First-principles data

| formula | space group | case | theory | density of states within about 0.4 eV of the Fermi energy [states/eV per atom] |
|---|---|---|---|---|
| Ti2ZrN3 | P-3m1 | neutral V(N) defect (next to 6 Ti), 24-atom cell | PBEsol | 0.430 |